## clean W(100) surface, one impact of a neutral 25 eV He atom, perpendicular impact on a slab at 0 K, lateral offsets of 1.16 and 1.63 Å from two uppermost W atoms, depth positive below the highest host atom and negative above
r²SCAN molecular dynamics results
remark: one trajectory, not a mean
nearest-neighbor distance of the projectile at t = 400 fs: 1.61 Å